DFT results

Si6C5Ge (C222), neutral Si vacancy (4-fold site), 48-atom cell
functional: DFT-PBEsol
remark: doubtful: the cell isn't fully relaxed
net spin magnetization integrated over the cell: 0.433 μB
max. atomic spin moment ms: 0.177 μB

LiBSe2 (I-42d)
functional: DFT-HSE06
unit cell dimension a: 5.653 angstrom
c-axis length: 8.812 angstrom
calculated density: 4.144 g/cc
mean nearest-neighbour distance: 2.185 angstrom
average distance d_avg from Se to the 2 nearest atoms: 2.069 angstrom

6H-BaFeO3 (P63/mmc)
functional: BEEF-vdW
electronic DOS in a window of about ±0.4 eV centered on the Fermi energy: 0.243 states/eV per atom
DOS spin polarization near EF: -80.72 %
max. atomic spin moment ms: 3.566 μB

B₂CaIr₂, (010) thin film, ~9 Å thick, outermost Ca replaced by Sr
functional: DFT-HSE06
work function Φ: 4.05 eV

orthorhombic B₄Mg (Pnma), (001) surface, 11.1 Å slab
functional: DFT-HSE06
work function Φ: 3.71 eV

GeSiN2O (Cc), (010) surface, 8.5 Å film
functional: MS1
electron affinity (EA): 3.83 eV

tetragonal BiBrSr₄Te₂ (I4/mmm)
functional: MACE-MPA-0+D3(BJ) (machine-learned potential)
V/N: 36.2 Å³ per atom

monoclinic CdMgSe₄Zn₂ (Cm), (010) surface, 4.1 Å slab
functional: DFT-HSE06
VBM depth below vacuum: 6.54 eV

hexagonal GeTi₂ (P6̄2m), (101̄0) surface, 17.9 Å slab
functional: DFT-HSE06
remark: doubtful: it includes the strain energy of another functional's geometry
E_surf: 2.38 J m-2

HfPt3Se5Te3 (P3m1), neutral Se vacancy (site 2 of 5), 36-atom cell, from the pure elements
functional: HSE06+D3(BJ)
remark: doubtful: it includes the strain energy of another functional's geometry
formation energy: 2.52 eV

orthorhombic AuGa₄Pt₃Sr₂ (C222), Si_Ga center (site 2 of 3), 1 out of 12
functional: BEEF-vdW
electronic DOS in a window of about ±0.4 eV centered on the Fermi energy: 0.490 states/eV per atom

rhombohedral NY₅ (R3̄m), (112̄0) surface, 5.2 Å slab
functional: WC
electronic DOS in a window of about ±0.2 eV centered on the Fermi energy: 1.613 states/eV per atom